DFT results

At the DFT (r2SCAN) level, a (110)-oriented surface of NdCu2Mn5O12 (space group Immm) shows a surface energy of 1.30 J/m². At the DFT (r2SCAN) level, a (103)-oriented surface of NaNi4As3 (space group P4/mmm) (without spin polarization) shows a surface energy of 0.55 J/m².